Simulation summary

crystal  system  theory  mean bond length from Y to the ligand's phenolic O [Å]  average yttrium–water bond length [Å]  number of solute–H···OH₂ hydrogen bonds to the outer waters  number of H-bonds accepted by the solute from the outer waters
aqueous [Y(C6H4O2)2(H2O)4]⁻  square antiprismatic, singlet, ligand bound by 4 phenolic O; ligand, in any protonation state: catecholate  B3LYP-D4/C-PCM with 12 explicit outer waters  2.327  2.505  6  9